Simulation summary

1. Li2VCrO4 in C2/m, +3% uniaxial strain along [001]: PET-OMat-S (machine-learned potential) energy relative to the unstrained cell 5.300 meV/atom, uniaxial stress, positive in tension 5.942 GPa
2. tetragonal CaPbTi2O6 (calcium lead titanium oxide) in P4/mmm, tetragonal: PBEsol energy of formation -2.81 eV per atom
3. HfSi7C8 in P3m1: GLLB-SC mean electron mass 1.47 electron masses
4. orthorhombic TiSi3O8 in Cmmm, orthorhombic: HSEsol theoretical smallest direct gap 3.497 eV